First-principles data

amorphous SiBCN containing 8 atomic percent hydrogen (modeled as Si<sub>28</sub>B<sub>24</sub>N<sub>54</sub>C<sub>8</sub>H<sub>10</sub>), one HF molecule, guest stationary in the most stable position of one cell, its centre 2.58 Å from the nearest atom of the empty glass, nearest guest–host pair H–N at 1.60 Å by r2SCAN+rVV10 (remark: the glass is a bond-switching model; for the intact gas, which may also react with the glass) → harmonic wavenumber of the guest with the glass held still (highest mode) 2710 cm-1, harmonic wavenumber of the guest with the glass held still (2nd highest mode) 1010 cm-1, harmonic wavenumber of the guest with the glass held still (3rd highest mode) 970 cm-1, harmonic wavenumber of the guest with the glass held still (4th highest mode) 230 cm-1, harmonic wavenumber of the guest with the glass held still (5th highest mode) 100 cm-1, harmonic wavenumber of the guest with the glass held still (6th highest mode) 70 cm-1
H + Hf system (two neutral atoms in free space), lowest-energy electronic solution found, vs. two non-interacting atoms by scalar-relativistic LDA (remark: not checked against measurements) → interaction energy (0.3 Å apart) 488.3 eV, interaction energy (0.35 Å apart) 333.4 eV, interaction energy (0.4 Å apart) 236.0 eV
Co + Os system (two neutral atoms in free space), lowest-energy electronic solution found, vs. two non-interacting atoms by scalar-relativistic MP2 (remark: not checked against measurements; lacks spin-orbit coupling, which matters here) → interaction energy (1 Å apart) 135.8 eV, interaction energy (1.1 Å apart) 78.78 eV, interaction energy (1.2 Å apart) 44.42 eV
low-density amorphous InGaZnO<sub>4</sub> (5.24 g/cm³), Zn atom (bonded to 4 O; 3.31 Å from the defect) at an O vacancy holding one H (charge +1; as H on metal; the missing O was bonded to 1 Ga and 2 Zn; nearest metals Ga at 1.9 Å, Zn at 2.1 Å, Zn at 2.2 Å, Zn at 3.0 Å and Ga at 3.0 Å) by r²SCAN (remark: such values missed their lab check; a learned potential made the glass; includes a lasting rearrangement of the glass) → quadrupole coupling C_Q of ⁶⁷Zn 20.1 MHz, field-gradient asymmetry η 0.64
OH adsorbed on fluorinated monoclinic HfO<sub>2</sub>(001) with 7.6 bridging F per nm², undissociated, 0.95 molecules/nm² by ωB97M-V//r2SCAN+rVV10 (remark: not checked against measurements; one of several forms of this termination; the surface is metastable, as it has a lower form) → adsorption energy (negative if bound) -1.08 eV
diamond cubic Si (Fd-3m), C on Si's site next to S on Si's site, charge +1, C3v symmetry, atom: the defect's C, with 3 Si as neighbours by r²SCAN → single-atom (Einstein) wavenumber (stiffest axis, with all other atoms held) 664 cm-1, single-atom (Einstein) wavenumber (middle axis, with all other atoms held) 658 cm-1, single-atom (Einstein) wavenumber (softest axis, with all other atoms held) 364 cm-1
Pd<sub>5</sub>Ti<sub>3</sub> (P4/mmm, #123), DFT-r2SCAN optimised crystal structure by r2SCAN + SOC + Boltzmann transport with a constant relaxation time (remark: the same calculation in r2SCAN missed its lab check on Hall coefficients for a constant mean free path; the lattice has imaginary phonons at 295 K in one or more functionals; the mean Hall coefficient's sign depends on the scattering that is assumed; so anisotropic that a polycrystal's value can lie far from the mean) → ordinary weak-field Hall coefficient at 295 K (negative if electron-like) (field along a) -3.56 ×10⁻¹⁰ m³/C, ordinary weak-field Hall coefficient at 295 K (negative if electron-like) (field along c) 0.658 ×10⁻¹⁰ m³/C, ordinary weak-field Hall coefficient at 295 K (negative if electron-like) (averaged over directions) -2.16 ×10⁻¹⁰ m³/C
Cd<sub>7</sub>Sc (Cmcm, #63), r2SCAN-optimized geometry with lattice parameters a < c < b by r2SCAN + Boltzmann transport with a constant relaxation time (remark: this method missed its lab check on Hall coefficients for a constant mean free path; the mean Hall coefficient's sign depends on the scattering that is assumed) → ordinary weak-field Hall coefficient at 295 K (negative if electron-like) (field along a) -2.14 ×10⁻¹⁰ m³/C, ordinary weak-field Hall coefficient at 295 K (negative if electron-like) (field along b) -3.10 ×10⁻¹⁰ m³/C, ordinary weak-field Hall coefficient at 295 K (negative if electron-like) (field along c) -3.85 ×10⁻¹⁰ m³/C, ordinary weak-field Hall coefficient at 295 K (negative if electron-like) (averaged over directions) -3.03 ×10⁻¹⁰ m³/C